At the MVS level, Pb3Au2Hg2Sb4 (space group P-3m1) (on the lattice of Ca3Au2Hg2Sb4) shows a computed band gap of 0.00 eV.